| formula | symmetry | case | method | remark | result |
|---|---|---|---|---|---|
| RbKOsO2F4 | Cm, monoclinic | at 8 GPa | TASK | - | calculated smallest direct gap 1.893 eV |
| Mn3Fe3Co2Pt2 | P4mm, tetragonal | - | GGA-PBEsol | - | calculated density 11.53 g cm⁻³; mean NN distance 2.465 Å; lattice parameter a 2.791 Å; c-axis lattice parameter 15.53 Å; mean distance d_avg of the 12 nearest atoms from the Pt site 2.695 Å |
| Sc4IrCoPd2 | R-3m, rhombohedral | - | GGA-PBEsol | - | calculated density 8.160 g cm⁻³; mean NN distance 2.745 Å; lattice parameter a 4.525 Å; c-axis lattice parameter 22.16 Å; mean distance d_avg of the 8 nearest atoms from the Pd site 2.771 Å |
| B8AsP3Sb4 | C2, monoclinic | - | HSE | - | calculated smallest direct gap 1.587 eV |
| Fe5Al6 | Immm | -1% biaxial strain in the (010) plane | EAM (force field) | - | cell volume per atom 14.7 A^3/atom |
| Nb2CN | P-3m1 | - | LDA | - | cell volume per atom 10.6 A^3/atom |
| Ba3Bi2Se7 | I4/mmm, tetragonal | - | LDA | - | N(E) within ~0.4 eV of EF 0.634 states/eV per atom |
| KBaSrO6At | F-43m, cubic | - | PET-MAD-S 1.6 (machine-learned potential) | without LO-TO splitting | maximum zone-center phonon frequency (no LO-TO splitting) 722 1/cm |
| BaGe2O3 | C2/c, monoclinic | at 2 GPa | GW (G0W0 from HSE06) | - | calculated smallest direct gap 3.416 eV; median optical excitation energy 7.759 eV |
| TiAu6In | C2/m, monoclinic | - | PET-OMAD-S (machine-learned potential) | - | min. optical phonon freq. at Γ (imag. as negative) 50.66 1/cm |
| Ge4RuP4 | P1 | -0.75% uniaxial strain along [100] | MVS | - | calculated smallest direct gap 1.734 eV |
| HoNi3B2 | P6/mmm, hexagonal | - | PBEsol+SOC | not the ground state | net magnetization 0.60 μB/atom |
| RhCo4Ni | P3m1 | - | GGA-PBEsol | - | formation energy per atom 0.06 eV atom⁻¹ |
| In2Ga2STe5 | Cm, monoclinic | +4.5% biaxial strain in the (100) plane | PET-OMAD-S (machine-learned potential) | - | cell volume per atom 33.4 A^3/atom |
| Sn2C3 | Imma, orthorhombic | - | r2SCAN+D3(BJ) | - | calculated E_gap 0.00 eV |
| Sb2TeSeS | C2/m, monoclinic | - | PET-OMat-S+D3(BJ) (machine-learned potential) | without LO-TO splitting | maximum zone-center phonon frequency (no LO-TO splitting) 215 1/cm |
| MgSn2I6 | C2/m, monoclinic | on the lattice of MgGe2I6 | MS-PBEl | - | reciprocal of the direction-averaged inverse hole effective mass 1.050 m0 |
| Ag2CO3 (silver(I) carbonate) | P21/m, monoclinic | - | LAK | doubtful | reciprocal of the direction-averaged inverse hole effective mass 1.268 m0 |
| ordered MnGe0.5Sn0.5 | P4/mmm, tetragonal | - | LDA | not the ground state; doubtful: it relaxed to a cell whose proportions differ from the given one's by over 8% | bulk modulus K 157 GPa |
| CrTl | Fd-3m, cubic | - | HSE | - | net magnetization 0.00 μB/atom |
| U2Ru3Al | P63/mmc, hexagonal | - | GGA-PBEsol | - | calculated E_gap 0.00 eV |
| Rh3Zn2Sb | P-3m1 | - | HSE | doubtful: it includes the strain energy of another functional's geometry | formation energy per atom -0.67 eV atom⁻¹ |
| Mg2Cd2Se3Te | C2, monoclinic | - | PET-MAD-S 1.6+D3(BJ) (machine-learned potential) | - | bulk modulus K 46 GPa |
| SrAg2GeS2Se2 | C2 | - | HSE | - | cell volume per atom 24.5 A^3/atom |